Calculated properties

crystal & symmetry & functional & remark & result \\
\hline
C$_{12}$H$_{17}$KO & No. 4 & r2SCAN+rVV10 & elastically unstable & elastic constant C$_{44}$ -0.6 GPa; elastic constant C$_{55}$ 4.2 GPa; elastic constant C$_{66}$ 6.0 GPa; elastic constant C$_{15}$ 0.1 GPa; elastic constant C$_{25}$ 1.0 GPa; elastic constant C$_{35}$ 2.3 GPa \\
Al3 Au2 Sr2 & No. 12 & r²SCAN & - & elastic constant C$_{44}$ 42.8 GPa; elastic constant C$_{55}$ 28.6 GPa; elastic constant C$_{66}$ 28.5 GPa; elastic constant C$_{15}$ -2.8 GPa; elastic constant C$_{25}$ 1.7 GPa; elastic constant C$_{35}$ 12.2 GPa \\
LaCo2Ni3 & Pmma & r²SCAN & - & elastic constant C$_{44}$ 50.1 GPa; elastic constant C$_{55}$ 56.9 GPa; elastic constant C$_{66}$ 61.0 GPa \\
C$_8$H$_{12}$I$_2$ & No. 15 & r2SCAN+rVV10 & - & elastic constant C$_{11}$ 17.9 GPa; elastic constant C$_{12}$ 5.7 GPa; elastic constant C$_{13}$ 3.9 GPa; elastic constant C$_{22}$ 13.2 GPa; elastic constant C$_{23}$ 5.3 GPa; elastic constant C$_{33}$ 19.2 GPa \\
Ca1 Mg1 Rb2 Sb2 & No. 115 & r2SCAN+rVV10 & - & elastic constant C$_{11}$ 46.6 GPa; elastic constant C$_{12}$ 10.1 GPa; elastic constant C$_{13}$ 14.2 GPa; elastic constant C$_{33}$ 35.5 GPa; elastic constant C$_{44}$ 7.6 GPa; elastic constant C$_{66}$ 20.5 GPa \\
Al1 Ca1 Pt2 Zn1 & No. 119 & r²SCAN & - & elastic constant C$_{11}$ 127 GPa; elastic constant C$_{12}$ 80.5 GPa; elastic constant C$_{13}$ 105 GPa; elastic constant C$_{33}$ 182 GPa; elastic constant C$_{44}$ 30.5 GPa; elastic constant C$_{66}$ 32.0 GPa \\
Ni3 Ru3 V2 & No. 47 & r²SCAN & - & elastic constant C$_{44}$ 187 GPa; elastic constant C$_{55}$ 178 GPa; elastic constant C$_{66}$ 178 GPa \\
Cu1 Ga3 Sc3 & No. 12 & r²SCAN & - & elastic constant C$_{11}$ 169 GPa; elastic constant C$_{12}$ 56.2 GPa; elastic constant C$_{13}$ 52.3 GPa; elastic constant C$_{22}$ 156 GPa; elastic constant C$_{23}$ 63.1 GPa; elastic constant C$_{33}$ 152 GPa \\
Ag2 Ca1 Zn3 & No. 191 & r²SCAN & - & elastic constant C$_{11}$ 112 GPa; elastic constant C$_{12}$ 49.5 GPa; elastic constant C$_{13}$ 53.5 GPa; elastic constant C$_{33}$ 154 GPa; elastic constant C$_{44}$ 29.2 GPa \\
orthorhombic BaNi$_2$P$_4$ & - & r²SCAN & - & elastic constant C$_{44}$ 49.9 GPa; elastic constant C$_{55}$ 63.3 GPa; elastic constant C$_{66}$ 67.0 GPa \\
YScAgAu & P4mm & r²SCAN & - & elastic constant C$_{11}$ 125 GPa; elastic constant C$_{12}$ 68.7 GPa; elastic constant C$_{13}$ 74.8 GPa; elastic constant C$_{33}$ 131 GPa; elastic constant C$_{44}$ 35.9 GPa; elastic constant C$_{66}$ 40.9 GPa \\
V2Fe3Ge2 & R3m & r²SCAN & - & elastic constant C$_{11}$ 400 GPa; elastic constant C$_{12}$ 151 GPa; elastic constant C$_{13}$ 136 GPa; elastic constant C$_{33}$ 395 GPa; elastic constant C$_{44}$ 113 GPa; elastic constant C$_{14}$ 2.5 GPa \\
Au1 Ba2 Rh1 & No. 11 & r²SCAN & - & elastic constant C$_{46}$ -0.1 GPa \\
Pd1 Pt3 Y4 & No. 6 & r²SCAN & - & elastic constant C$_{44}$ 43.4 GPa; elastic constant C$_{55}$ 33.3 GPa; elastic constant C$_{66}$ 45.4 GPa; elastic constant C$_{15}$ 1.0 GPa; elastic constant C$_{25}$ 0.5 GPa; elastic constant C$_{35}$ -0.7 GPa \\
F6 Nb1 Zn1 & No. 2 & r²SCAN & - & elastic constant C$_{24}$ 16.1 GPa; elastic constant C$_{25}$ 3.5 GPa; elastic constant C$_{26}$ 2.2 GPa; elastic constant C$_{34}$ -1.3 GPa; elastic constant C$_{35}$ -2.7 GPa; elastic constant C$_{36}$ 0.5 GPa \\
C12H4N2S2 & P-1 & r2SCAN+rVV10 & - & elastic constant C$_{24}$ -0.3 GPa; elastic constant C$_{25}$ 0.9 GPa; elastic constant C$_{26}$ -4.4 GPa; elastic constant C$_{34}$ 1.6 GPa; elastic constant C$_{35}$ -4.2 GPa; elastic constant C$_{36}$ -1.7 GPa \\
Fe1 In4 Rh5 & No. 123 & r²SCAN & - & elastic constant C$_{11}$ 263 GPa; elastic constant C$_{12}$ 118 GPa; elastic constant C$_{13}$ 158 GPa; elastic constant C$_{33}$ 215 GPa; elastic constant C$_{44}$ 93.3 GPa; elastic constant C$_{66}$ 84.8 GPa \\
BaAu3Al2 & Cmcm & r²SCAN & - & elastic constant C$_{11}$ 120 GPa; elastic constant C$_{12}$ 76.0 GPa; elastic constant C$_{13}$ 53.8 GPa; elastic constant C$_{22}$ 105 GPa; elastic constant C$_{23}$ 59.9 GPa; elastic constant C$_{33}$ 123 GPa \\
Cl4 Sn1 & No. 14 & r2SCAN+rVV10 & - & elastic constant C$_{46}$ 0.0 GPa \\
Ca2HfRh4As3 & P-4m2 & r²SCAN & - & elastic constant C$_{11}$ 183 GPa; elastic constant C$_{12}$ 101 GPa; elastic constant C$_{13}$ 102 GPa; elastic constant C$_{33}$ 219 GPa; elastic constant C$_{44}$ 44.0 GPa; elastic constant C$_{66}$ 77.4 GPa \\
Ga1 Ni1 Ru1 Zn1 & No. 47 & r²SCAN & - & elastic constant C$_{44}$ 71.3 GPa; elastic constant C$_{55}$ 125 GPa; elastic constant C$_{66}$ 136 GPa \\
C14H12Cl6Si2 & P-1 & r2SCAN+rVV10 & - & elastic constant C$_{45}$ 1.5 GPa; elastic constant C$_{46}$ -1.3 GPa; elastic constant C$_{56}$ -1.9 GPa \\
As1 La6 S2 Te3 & No. 12 & r2SCAN+rVV10 & - & elastic constant C$_{44}$ 56.1 GPa; elastic constant C$_{55}$ 55.9 GPa; elastic constant C$_{66}$ 39.4 GPa; elastic constant C$_{15}$ -25.0 GPa; elastic constant C$_{25}$ 25.0 GPa; elastic constant C$_{35}$ 0.0 GPa \\
Ni3 Pt3 Sc2 & No. 47 & r²SCAN & - & elastic constant C$_{11}$ 275 GPa; elastic constant C$_{12}$ 140 GPa; elastic constant C$_{13}$ 139 GPa; elastic constant C$_{22}$ 288 GPa; elastic constant C$_{23}$ 145 GPa; elastic constant C$_{33}$ 282 GPa \\